Simulation summary

| compound | system | theory | remark | core-level Si 2p3/2 binding energy (from the vacuum level of the adsorbate-free surface, calibrated to one measured line) [eV] | core-level Si 2p3/2 binding-energy shift (relative to the substrate's own line) [eV] |
|---|---|---|---|---|---|
| dried amorphous SiO₂ substrate with exposed, strained silicon sites and 1.4 × 10¹⁴ free OH groups per cm² | surface Si atom (bonded to 3 O, and to C of the adsorbate; 1.2 Å below the adsorbate-free surface's top heavy atom) beside reacted 3-hexyne (inserted into a surface Si-O bond), adsorption density 0.69 nm⁻² | PBEsol ΔSCF on r2SCAN+rVV10 geometries | its lab check passed, but had no case like this; one small patch, and a learned potential made the glass; the surface is metastable, as it has a lower form; other products may be lower | 107.89 | -0.68 |